We ran r2SCAN on Pb₇S₆Se (R3̄) and found that its calculated smallest direct gap is 0.700 eV. We ran HSE06 on Au₄Ni (I4/mmm) and found that its calculated band gap is 0.00 eV.